{"formula": "amorphous phase of In-Ga-Zn-O with 5:1:6 cation stoichiometry", "case": "In atom (bonded to 5 O and 1 H; to 5 O without the defect; 2.00 Å from the defect) at an O vacancy with one H 2.1 Å away (charge -1; as H on metal; the missing O was bonded to 2 In and 2 Zn; the metals nearest to the vacant site are In at 1.4 Å, Zn at 2.2 Å, Zn at 2.6 Å, Zn at 2.7 Å and In at 2.7 Å)", "xc": "LAK on r2SCAN geometries", "remark": "such values missed their lab check, which had only other elements; a learned potential made the glass; the structure isn't a minimum in HSE06; it may ionize in a larger cell; metals trap two of the electrons, and in HSE06 such forms are almost never as stable as charge +1; the sign means little, as η is near 1", "quadrupole coupling C_Q of ¹¹⁵In [MHz]": -104}
{"formula": "bulk La2O3", "sg": "P-3m1", "case": "etch reaction 1/2 La2O3(s) + 3 CH3COOH(g) → La(CH3COO)3(g) + 1.5 H2O(g)", "xc": "RPBE//r2SCAN+rVV10", "remark": "only r2SCAN+rVV10 has a lab check's verdict", "overall reaction energy per atom removed [eV]": -0.69}